bare Cu(111), HfCl4 adsorbed on a full inhibitor layer of isopropanol (bound by iPrOH → C3H7O* + ½ H2; 3.4 per nm²), 1.48 nm² cell / r2SCAN+rVV10 (remark: the adsorbed precursor has a lower state, perhaps behind a barrier) / d(Cl_ads–Cu_surf), shortest: 3.29 Å / vertical distance of the precursor's Hf above the undisturbed layer's highest heavy atom: 2.1 Å / total Bader charge of the adsorbed molecule: -0.03 e
amorphous Al₂O₃ with 7.2×10¹⁴ OH/cm², reaction Ru(dmpd)2 → Ru(dmpd)* + dmpd* (Ru(dmpd)2 = bis(2,4-dimethylpentadienyl)ruthenium), cell footprint 2.22 nm², gas pressure set to 10 Pa / transition-state theory on ωB97M-V//r2SCAN+rVV10 (remark: r2SCAN+rVV10 missed its lab check on sticking probabilities; a higher saddle may lie on the way; an approximate top, which may be no true saddle; one patch of a glass that a learned potential made; other bonds change too; the slab has a lower form; with estimated vibrations) / log10 of the rate constant from the adsorbed state in s⁻¹ at 250 °C: -13.8
amorphous MoO₃ with an OH density of 4.1 nm⁻², as a model of native Mo oxide, reaction [C2H3O2]* + MoO2Cl2 → Cl* + [C2H3O2]MoO2Cl* at a full inhibitor layer of acetic acid (bound by AcOH + OH* → C2H3O2* + H2O; 4.1 per nm²), less one molecule per cell,, A = 1.46 nm² per cell / r2SCAN+rVV10 (remark: not checked against measurements; a structure isn't fully relaxed; from a constrained structure, not a true saddle; one patch of a glass that a learned potential made; the reference layer relaxed to a lower form) / E_TS − E(separated reactants): -0.01 eV / barrier height measured from the adsorbed state: 0.64 eV
amorphous SiO₂ with 4.1×10¹⁴ OH/cm², reaction O-[C5H10F3Si]* + HfCl4 → O-HfCl3* + [C5H10F3Si]Cl at a full inhibitor layer of (dimethylamino)dimethyl(3,3,3-trifluoropropyl)silane (bound by SiMe2(C2H4CF3)(NMe2) + H* → SiC5H10F3* + C2H7N; 2.1 per nm²), cell footprint 1.45 nm², gas pressure set to 10 Pa / transition-state theory on optB88-vdW//r2SCAN+rVV10 (remark: not checked against measurements; one patch of a glass that a learned potential made; the slab has a lower form; with estimated vibrations) / log10(r_net / s⁻¹) per site at 150 °C, competing reactions neglected: -16.7 / log10(r_net / s⁻¹) per site at 250 °C, competing reactions neglected: -13.6 / log10(r_net / s⁻¹) per site at 350 °C, competing reactions neglected: -11.5
clean ruthenium (0001) surface, reaction HfCp(NMe2)3 → C11H22HfN3* + H* (by C-H scission; HfCp(NMe2)3 = (cyclopentadienyl)tris(dimethylamido)hafnium) at a full inhibitor layer of butyl(dimethylamino)dimethylsilane (bound by SiMe2(nBu)(NMe2) → SiC8H20N* + ½ H2; 1.9 per nm²), cell footprint 1.57 nm², gas pressure set to 10 Pa / transition-state theory on r2SCAN+rVV10 (remark: not checked against measurements; a product has no bond to the surface, and might desorb; the inhibitors move aside, over an unknown barrier; with estimated vibrations) / lg(k_rev/s⁻¹), T = 250 °C: 6.9
bare TiN(100), reaction [C3H4F3S]* + MoCl5 → Cl* + [C3H4F3S]MoCl4 at a full inhibitor layer of CF3C2H4SH (bound by CF3C2H4SH → C3H4SF3* + ½ H2; 5.6 per nm²), less one molecule per cell,, 1.78 nm² cell, gas at 10 Pa / transition-state theory on r2SCAN+rVV10 (remark: not checked against measurements; from a constrained structure, not a true saddle; in the adsorbed product the ligand only bridges to the surface; its electronic state is in doubt; other bonds change too; the top may be a constrained point on the way into the layer; with estimated vibrations) / log10(r_net / s⁻¹) per site at 250 °C, competing reactions neglected: -7.4 / log10(r_net / s⁻¹) per site at 400 °C, competing reactions neglected: -6.2 / log10(r_net / s⁻¹) per site at 550 °C, competing reactions neglected: -5.4
amorphous HfO₂ with 6.7×10¹⁴ OH/cm², reaction C6H6O3P* + H* → C6H6 + HO3P* at a full inhibitor layer of phenylphosphonic acid (bound by PhPO3H2 + OH* → PC6H5O3* + H* + H2O; 3.3 per nm²), A = 1.19 nm² per cell / transition-state theory on HSE06-D3(BJ)//r2SCAN+rVV10 (remark: r2SCAN+rVV10 missed its lab check on layers' densities and losses; one patch of a glass that a learned potential made; other bonds change too; the loss may only thin the layer) / log10(r_net / s⁻¹) per site at 150 °C, competing reactions neglected: -19.7 / log10(r_net / s⁻¹) per site at 250 °C, competing reactions neglected: -13.4 / log10(r_net / s⁻¹) per site at 350 °C, competing reactions neglected: -9.2 / log10(r_net / s⁻¹) per site at 450 °C, competing reactions neglected: -6.1
amorphous Si₃N₄ surface with 4.3 NH₂ nm⁻² and 4.3 NH nm⁻², reaction N-H* + Ru(tmm)(CO)3 → N-Ru(CO)3(tmm·H)* (Ru(tmm)(CO)3 = tricarbonyl(trimethylenemethane)ruthenium) at a full inhibitor layer of octylphosphonic acid (bound by OctPO3H2 + NH2* → PC8H18O3* + NH3; 4.3 per nm²), less one molecule per cell,, A = 1.16 nm² per cell / ωB97M-V//r2SCAN+rVV10 (remark: not checked against measurements; a lower path may exist; energies may be too low, as the slab itself rearranged; from a constrained structure, not a true saddle; its edge-sharing tetrahedra may be unusually reactive; one patch of a glass that a learned potential made; the reference layer relaxed to a lower form; the slab has a lower form) / E_TS − E(separated reactants): 5.22 eV / barrier height measured from the adsorbed state: 6.01 eV / ΔE_TS, inhibited minus uninhibited surface, each at its best site: 4.67 eV
W(110) surface covered by half a monolayer of oxygen on triply coordinated sites in a (2×1) pattern, HfCl4 adsorbed on a full inhibitor layer of butanethiol (bound by BuSH → C4H9S* + ½ H2; 5.3 per nm²), less one molecule per cell,, A = 1.70 nm² per cell / transition-state theory on rev-vdW-DF2//r2SCAN+rVV10 (remark: not checked against measurements; the adsorbed precursor has a lower state, perhaps behind a barrier; the reference layer relaxed to a lower form; with estimated vibrations) / log10 k_des (k_des in s⁻¹) for desorption of the intact molecule at 150 °C: 12.6
dimerized (100) face of Si₀.₅Ge₀.₅ (2×1 reconstruction, every dimer atom singly H-terminated), reaction Si-H* + Hf(NEtMe)4 → Si-Hf(NEtMe)3* + HNEtMe (Hf(NEtMe)4 = tetrakis(ethylmethylamido)hafnium), cell footprint 1.22 nm², gas pressure set to 10 Pa / transition-state theory on ωB97M-V//r2SCAN+rVV10 (remark: r2SCAN+rVV10 missed its lab check on sticking probabilities; crowded by its periodic images; one random arrangement of the alloy; with estimated vibrations) / log10(r_net / s⁻¹) per site at 150 °C, competing reactions neglected: -2.3 / log10(r_net / s⁻¹) per site at 250 °C, competing reactions neglected: -2.5 / log10(r_net / s⁻¹) per site at 350 °C, competing reactions neglected: -2.7 / log10(r_net / s⁻¹) per site at 450 °C, competing reactions neglected: -2.7
bare Mo(110), reaction Ta(NtBu)(NMe2)3 → Ta(NtBu)(NMe2)2* + NMe2* (Ta(NtBu)(NMe2)3 = (tert-butylimido)tris(dimethylamido)tantalum) at a full inhibitor layer of butanethiol (bound by BuSH → C4H9S* + ½ H2; 5.9 per nm²), 1.54 nm² cell / rev-vdW-DF2//r2SCAN+rVV10 (remark: not checked against measurements; from a constrained structure, not a true saddle) / E_TS − E(separated reactants): 7.86 eV / barrier height measured from the adsorbed state: 8.41 eV / ΔE_TS, inhibited minus uninhibited surface, each at its best site: 11.26 eV
a-WO₃ with 4.1 OH/nm² (W native oxide model), reaction O-[C6H11]* + HfCl4 → O-HfCl3* + [C6H11]Cl at a full inhibitor layer of 3-hexyne (bound by hexyne + H* → C6H11*; 2.7 per nm²), less one molecule per cell,, A = 1.46 nm² per cell / r2SCAN+rVV10 (remark: not checked against measurements; from a constrained structure, not a true saddle; its electronic state is in doubt; one patch of a glass that a learned potential made; other bonds change too) / E_TS − E(separated reactants): 1.59 eV / barrier height measured from the adsorbed state: 2.62 eV
clean platinum (111) surface, reaction Hf(NMe2)4 → C8H23HfN4* + H* (by C-H scission; Hf(NMe2)4 = tetrakis(dimethylamido)hafnium) at a full inhibitor layer of butanal (bound by butanal → C4H7O* + ½ H2; 5.4 per nm²), A = 1.67 nm² per cell / r2SCAN+rVV10 (remark: an unconfirmed saddle; the inhibitors move aside, over an unknown barrier; the reference layer relaxed to a lower form) / d(C–H) of the reacting pair at the TS: 1.79 Å / d(H–Pt) of the reacting pair at the TS: 3.32 Å / d(C–Pt) of the reacting pair at the TS: 3.33 Å
hydroxylated m-ZrO₂(1̄11) surface (4.5 bridging OH/nm²), reaction [C6H5N]H* + Zr(NMe2)4 → [C6H5N]Zr(NMe2)3* + HNMe2 (Zr(NMe2)4 = tetrakis(dimethylamido)zirconium) at a full inhibitor layer of aniline (bound by aniline + OH* → C6H6N* + H2O; 2.3 per nm²), less one molecule per cell,, cell footprint 1.33 nm², gas pressure set to 10 Pa / transition-state theory on rev-vdW-DF2//r2SCAN+rVV10 (remark: not checked against measurements; with estimated vibrations) / log10(r_net / s⁻¹) per site at 150 °C, competing reactions neglected: -4.1 / log10(r_net / s⁻¹) per site at 250 °C, competing reactions neglected: -4.9 / log10(r_net / s⁻¹) per site at 350 °C, competing reactions neglected: -5.4
rutile SnO₂(110) with 4.7 nm⁻² terminal OH and 4.7 nm⁻² bridging OH, HfCl4 adsorbed on a full inhibitor layer of (dimethylamino)trimethylsilane (bound by SiMe3(NMe2) + H* → SiC3H9* + C2H7N; 2.3 per nm²), less one molecule per cell,, A = 1.29 nm² per cell / HSE06-D3(BJ)//r2SCAN+rVV10 (remark: not checked against measurements; sensitive to the slab's thickness) / molecular E_ads, negative for exothermic adsorption: -2.07 eV
bare W-terminated (0001) WC, reaction MoO2Cl2 → MoOCl* + O* + Cl* (in which further bonds part too), cell footprint 0.88 nm², gas pressure set to 10 Pa / transition-state theory on r2SCAN+rVV10 (remark: this method missed its lab check on sticking probabilities; a bond of the adsorbed molecule is much longer than in the gas; a lower path may exist; a lower, reacted state exists; a structure isn't fully relaxed; other bonds change too; with estimated vibrations) / log10(ν / s⁻¹) of the reaction out of the adsorbed state at 250 °C: 12.6 / log10 of the rate constant from the adsorbed state in s⁻¹ at 250 °C: 0.2
(2×1)-reconstructed Si(100) with each dimer capped by one NH₂ and one H (NH₂ groups all on the same side of the row), reaction [C4H9S]* + HfCl4 → Cl* + [C4H9S]HfCl3 at a full inhibitor layer of butanethiol (bound by BuSH + NH2* → C4H9S* + NH3; 3.4 per nm²), less one molecule per cell,, cell footprint 1.18 nm², gas pressure set to 10 Pa / transition-state theory on r2SCAN+rVV10 (remark: not checked against measurements; an unconfirmed saddle; the separated products may be too high; with estimated vibrations) / log10(r_net / s⁻¹) per site at 150 °C, competing reactions neglected: -4.4 / log10(r_net / s⁻¹) per site at 250 °C, competing reactions neglected: -1.3 / log10(r_net / s⁻¹) per site at 350 °C, competing reactions neglected: -1.2
clean C54-TiSi₂(001), reaction Hf(NMe2)4 → Hf(NMe2)3* + NMe2* (Hf(NMe2)4 = tetrakis(dimethylamido)hafnium) at a full inhibitor layer of ethanol (bound by EtOH → C2H5O* + H*; 5.1 per nm²), cell footprint 1.57 nm², gas pressure set to 10 Pa / transition-state theory on r2SCAN+rVV10 (remark: not checked against measurements; from a constrained structure, not a true saddle; the inhibitors move aside, over an unknown barrier; the slab has a lower form; with estimated vibrations) / log10(ν / s⁻¹) of the reaction out of the adsorbed state at 250 °C: 8.1 / log10 of the rate constant from the adsorbed state in s⁻¹ at 250 °C: -16.6